wurtzite AlN (P6<sub>3</sub>mc), Cd<sub>Al</sub>, charge +1, spin 1, about C1 symmetry, nucleus: Al with 4 N at 1.88 to 1.89 Å, 3.81 Å from the atom with the most spin | DD-PBE0 on HSE06 geometries (remark: rough, as it's sensitive to the k-mesh; the isotropic part lacks core polarization) | ²⁷Al Fermi contact coupling A<sub>iso</sub> -9.62 MHz | ²⁷Al dipolar hyperfine coupling b (A<sub>∥</sub> = a<sub>iso</sub> + 2b) 0.77 MHz
sapphire (Al<sub>2</sub>O<sub>3</sub>), Hf<sub>Al</sub>–V<sub>O</sub> center, charge -1, spin 1, about C1 symmetry, nucleus: Al with 5 O at 1.88 to 2.02 Å, 3.02 Å from the atom with the most spin | PBEsol on HSE06 geometries (remark: the ground state is unsure; the isotropic part lacks core polarization) | ²⁷Al Fermi contact coupling A<sub>iso</sub> 84.7 MHz | ²⁷Al dipolar hyperfine coupling b (A<sub>∥</sub> = a<sub>iso</sub> + 2b) 3.99 MHz